First-principles data

| Compound | System | Functional | Remark | Result |
|---|---|---|---|---|
| SiH3SiH2SiH2 adsorbed on Si-terminated NbSi2(10-12) precovered with 7.8 CH3 per nm² | 1.53 nm² cell | RPBE//rev-vdW-DF2 | the same calculation in rev-vdW-DF2 missed its lab check on clean surfaces; the surface itself rearranges; an adsorbed state may be short-lived; may include a further rebuilding of the surface | E_f (vs. SiH4(g), H2(g)) 1.25 eV; change in adsorption energy relative to the clean surface (positive = weaker binding) 1.68 eV |
| the reaction Ru(CH2CHCHCH2)(PhEt)* → Ru(PhEt)* + CH2CHCHCH2* on Ru(0001) precovered with 1.3 PhEt per nm² | 1.59 nm² cell, PhEt: ethylbenzene | RPBE//rev-vdW-DF2 | an adsorbate's ring lies on the surface, and has nearly left its metal; the barrier may be far too high, as the path may not begin at the reactant's lowest pose; DFT didn't follow the whole path; the reactant is unbound in this method, so this means little | reaction barrier measured from the adsorbed reactant 1.00 eV |